Computed values

clean c-TaN(100) with a distorted structure, surface N atom (bonded to 4 Ta, and to Ta of the adsorbate; 0.4 Å above the adsorbate-free surface's top heavy atom) beside intact adsorbed Ta(NMe2)5, θ = 0.65 nm⁻² | PBEsol ΔSCF on r2SCAN+rVV10 geometries (remark: its lab check passed, but had no case like this; the thin slab distorts; the surface is metastable, as it has a lower form; partly dissociated, with a bond stretched by over 18%; the slab is probably too thin, so it may be 0.4 eV off) | N 1s binding energy (referenced to the Fermi level, calibrated to one measured line) 398.02 eV | nitrogen 1s core-electron binding energy shift (ΔCEBE) from the same level in the substrate -0.62 eV
reaction WBr5(gas) + 5/2 HCOOH(gas) ⟶ W(solid) + 5/2 CO2(gas) + 5 HBr(gas) | RPBE//rev-vdW-DF2 (remark: this method missed its lab check, putting depositions too far uphill) | electronic reaction energy ΔEr 0.46 eV | ΔG_rxn (200 °C, each gas at 1 bar) -2.43 eV | ΔG_rxn (300 °C, each gas at 1 bar) -2.93 eV | ΔG_rxn (400 °C, each gas at 1 bar) -3.42 eV
clean C54-TiSi2(001), surface Ti atom (bonded to 7 Si, and to 5 C of the adsorbate; 0.5 Å above the adsorbate-free surface's top heavy atom) beside reacted HfCp(NMe2)3 (split into C6H18HfN3 (on Si and Ti) and C5H5 (on Ti)), θ = 0.64 nm⁻² | r2SCAN ΔSCF on r2SCAN+rVV10 geometries (remark: its lab check passed, but had no case like this; the thin slab distorts; the surface is metastable, as it has a lower form; its calibration, in a metal, may not carry over; other products may be lower) | Ti 2p3/2 binding energy (referenced to the Fermi level, calibrated to one measured line) 454.18 eV
the gas-phase dissociative electron attachment e⁻ + CoCp(CO)(CNMe) → CoCp(CNMe)⁻ + CO, CNMe: methyl isocyanide | B2GP-PLYP-D3(BJ)//ωB97X-D3(BJ) (remark: not checked against measurements; the double hybrid and the other functionals disagree) | reaction threshold energy from thermochemistry at 0 K 2.08 eV
cleavage of the Si-O bond of Si(CH3)2-O by HF in aqueous solution, ring Si(CH3)2O(SiH2O) (cluster model of a low-k organosilicate), associative pathway, 3 additional explicit waters, etchant concentration 1 mol/L | r2SCAN-D4/SMD//B3LYP-D4 (remark: this method missed its lab check; a structure keeps a stray imaginary mode) | ΔG‡(TS1) vs. separated reactants (Si–F formation + H transfer, 25 °C) 32.6 kJ mol⁻¹ | G(adduct intermediate) − G(separated reactants) at 25 °C 21.2 kJ mol⁻¹ | ΔG‡(TS2) with respect to the separated reactants for Si–O bond scission at 25 °C 28.2 kJ mol⁻¹
gold (Au) (Fm-3m), ruthenium replacing gold at the 60-degree (1/2)⟨110⟩ dislocation, Burgers vector b = 1/2⟨110⟩, ξ = ⟨110⟩, glide on (111), linear defect density of 1 per 8.7 Å | DFT-PBEsol | Ru nearest-neighbour distance at the dislocation core 2.73 Å | Löwdin charge on Ru at the dislocation core -0.23 e | distance of the lowest-energy site from the dislocation core centre 5.8 Å | percentage excess in Voronoi volume at its preferred site in the pristine core -1.2 %
one CH4 molecule on suspended monolayer h-BN containing an 16-atom pore of four rings fused as in pyrene, edged by 10 atoms each terminated with one H, permeation TS, relaxed defect asymmetric about the sheet plane, one side designated upper | r2SCAN+rVV10 (remark: the top lies outside the opening, and another way may avoid it) | l_max of the C-H bonds in the molecule 1.090 Å | pore widening as mean in-plane displacement of the nearest H atoms away from the guest 0.01 Å | pore widening as mean in-plane displacement of the nearest B atoms away from the guest 0.01 Å | displacement of the most displaced sheet atom 0.73 Å | substrate deformation energy 0.01 eV | net spin moment 0.00 μB
amorphous In-Ga oxide (In:Ga = 2:1), O atom (bonded to 1 In and 2 Ga; 3.75 Å from the defect) at an O vacancy (charge 0; the missing O was bonded to 2 In and 1 Ga; nearest metals Ga at 1.6 Å, In at 1.9 Å, In at 2.6 Å, Ga at 3.1 Å and In at 3.6 Å) | HSE06 on r2SCAN geometries (remark: such values missed their lab check; a learned potential made the glass; the sign means little, as η is near 1) | NQCC C_Q for ¹⁷O 4.60 MHz
the reaction CH3OH* → CH3O* + H* on Rh(111) precovered with 1.9 (MeCp) per nm², 1.57 nm² cell | RPBE//rev-vdW-DF2 (remark: not checked against measurements) | surface reaction energy ΔE, each adsorbate in its own cell 0.21 eV
gallium nitride (GaN), silicon incorporated on the gallium sublattice complexed with manganese incorporated on the gallium sublattice (Si_{Ga}–Mn_{Ga}), charge +1, spin 2, about Cs symmetry, nucleus: Ga with 4 N at 1.94 to 1.95 Å, 3.2 Å from the atom with the most spin, mean of 2 alike | hybrid DFT (HSE06) (remark: the isotropic part lacks core polarization) | ⁶⁹Ga principal hyperfine coupling constant (smallest in magnitude) 15.1 MHz | intermediate-magnitude principal value of the ⁶⁹Ga hyperfine tensor 15.5 MHz | largest-magnitude principal value of the ⁶⁹Ga hyperfine tensor 19.1 MHz
lithium aluminide (LiAl) (Fd-3m), O_Al-derived rearranged defect | LAK + defect scattering theory (remark: not checked against measurements; may not be converged with the cell's size; a host atom left its site as it relaxed; probably only metastable against splitting into two defects) | residual resistivity increase per at.% of defects, dilute limit 267 μΩ cm per at.%
initially bare tetragonal SrTiO3(001), TiO2-ended, after replacing 2.5 O per nm² by S, 1.21 nm² cell | HSE06//r2SCAN+rVV10 (remark: a rebuilt layer, which a real surface needn't reach) | highest occupied state of the slab's upper half relative to the vacuum level -6.60 eV | LUMO energy of the top half of the slab with respect to the vacuum level -3.27 eV
bare Ag(111) surface, ordered monolayer of the alcohol C10H5F17O (R-OH → RO* + ½ H2, R = 1H,1H,2H,2H-perfluorodecyl), 2.78 × 10¹⁴ molecules/cm², 1 per cell | BEEF-vdW on rev-vdW-DF2 geometries (remark: this kind of calculation missed its lab check; such changes were mostly too negative) | overlayer-induced change in work function ΔW 0.05 eV
Be at an Zr site in a-Zr41Si11N48, site-averaged | DFT (r2SCAN) (remark: not checked against measurements; a learned potential made the glass) | formation energy of the substitutional atom, bulk Be and Zr references 2.00 eV
rutile germania (P42/mnm), germanium vacancy complexed with tungsten incorporated on the germanium sublattice (V_{Ge}–W_{Ge}), minimum-energy geometry along the jump path | DFT (r2SCAN) (remark: not checked against measurements) | ΔV_rel (q = -2, EF = EV) 11.2 Å3 | relaxation volume (charge state -2, electron reservoir at the CBM) -5.3 Å3
4H-SiC (P63mc), Si on C's site next to interstitial F, on the quasi-cubic site of C, net spin 1 μB at charge +2 and 0 μB at charge +1, in a metastable form at charge +1 | DD-r2SCAN (remark: one charge is never the lowest (negative U); the carrier changes its orbital on the way; such barriers missed their lab check, and real ones can be far lower) | ΔEb for e⁻ capture (Marcus), initial charge state +2 1.92 eV | hole capture barrier from Marcus theory (initial charge state +1) 0.03 eV
Ru2Al3 (I4/mmm), Hf migration by the vacancy mechanism, on Al's site, paired with a vacancy of Al | PBEsol on r2SCAN geometries (remark: not checked against measurements; a lower, disordered structure isn't counted; an upper bound; activation energies built on it missed their lab check) | migration barrier within the (001) plane 1.36 eV | upper bound on the barrier to 3D long-range migration, Em 3.84 eV | highest transition-state energy among the impurity hops, referenced to the ground-state impurity–vacancy complex 0.98 eV
an O vacancy in amorphous InGaZnO4, mean over sites | HSE06 (relaxed in HSE06) (remark: a learned potential made the glass; not checked against measurements; the RPA puts such levels lower in energy; some of its traps are shallow in r2SCAN, and may ionise in a larger cell) | (2+/0) level's depth below the conduction band minimum -0.12 eV
aqueous cleavage of the Si-O bond of Si(OSiH3)2(O⁻)-OSiH3 (a cluster model of SiO2 in an alkali) by acid hydrolysis with H3O⁺, associative pathway, 3 additional explicit waters, etchant concentration 1 mol/L | ωB97M-V/SMD//B3LYP-D4 (remark: this method missed its lab check; in ωB97M-V/SMD it lies below a neighboring minimum, so is no barrier from that side) | first transition-state free energy referenced to the reactants at infinite separation (silicon–oxygen bond formation, 25 °C) -17.8 kJ mol⁻¹ | ΔG‡(TS2, H transfer) measured from the separated reactants at 25 °C 6.9 kJ mol⁻¹ | ΔG(separated reactants → H-transfer TS3) at 25 °C 6.4 kJ mol⁻¹
monoclinic ZrO2 (P21/c), Co on Zr's site, charge +2, spin 5/2, about C1 symmetry, nucleus: Zr with 7 O at 2.02 to 2.28 Å, 3.93 Å from the atom with the most spin | hybrid DFT (HSE06) (remark: hardly checked against measurements for such a metal; a lower, rearranged state exists; the ground state is unsure; the isotropic part is numerically unsure by about 3 MHz; the isotropic part lacks core polarization) | smallest-magnitude principal value of the ⁹¹Zr hyperfine tensor 3.76 MHz | ⁹¹Zr hyperfine interaction tensor eigenvalue of second-largest magnitude 4.14 MHz | zirconium-91 principal hyperfine coupling (largest in magnitude) 4.25 MHz
product complex of the gas-phase ligand exchange Pt(CH3)2(cod) + Al(N(CH3)2)3 → Pt(N(CH3)2)(CH3)(cod) + Al(N(CH3)2)2(CH3), singlet; cod: 1,5-cyclooctadiene | ωB97X-D3(BJ) | entropy relative to the separated reactants at 298 K and 1 bar -220.8 J/(mol K) | sum of Hirshfeld charges on the atoms of the first reactant 0.19 e
Si(001)-(2×1) with all other surface sites capped by H, reaction SiH2Br2(g) → SiH2Br* + Br* (dissociative adsorption) at neighbouring atoms of two dimers in one row (bare Si and bare Si), cell cross-section 2.36 nm² parallel to the surface | transition-state theory on r2SCAN+rVV10 (remark: this method missed its lab check on barriers; a barrierless path may exist) | log₁₀ of the rate of crossing the barrier from the gas, per free site, in s⁻¹, at p = 1 Torr and T = 400 °C 3.4 | log₁₀ of the rate of crossing the barrier from the gas, per free site, in s⁻¹, at p = 1 Torr and T = 600 °C 2.9 | log₁₀ of the rate of crossing the barrier from the gas, per free site, in s⁻¹, at p = 1 Torr and T = 800 °C 2.6 | log₁₀ of the rate of crossing the barrier from the gas, per free site, in s⁻¹, at p = 1 Torr and T = 1000 °C 2.4
substitutional N on an O site with added H near the amorphous SiO2/amorphous InGaZnO4 interface, at a depth of 1.1 Å in amorphous InGaZnO4 from interface 2 | hybrid DFT (HSE06) (remark: one site in one model; includes a wider rearrangement of the stack; an unsure charge correction; the passivant doesn't stay bonded at the defect; its depth differs with its charge; not checked against measurements) | energy gain on capture of a free H atom (positive if bound) without change of the charge state +5 3.05 eV
protonolysis reaction RuF5(g) + HI(g) → RuF4I(g) + HF(g) | ωB97M-V//ωB97X-D3(BJ) (remark: this method missed its lab check on transition metals' reaction enthalpies) | ΔH of reaction at 298 K -111.9 kJ mol⁻¹ | Gibbs free energy of the products relative to the reactants at 100 °C and 1 bar -110.3 kJ mol⁻¹ | Gibbs free energy of the products relative to the reactants at 200 °C and 1 bar -109.9 kJ mol⁻¹ | Gibbs free energy of the products relative to the reactants at 300 °C and 1 bar -109.4 kJ mol⁻¹ | Gibbs free energy of the products relative to the reactants at 400 °C and 1 bar -109.0 kJ mol⁻¹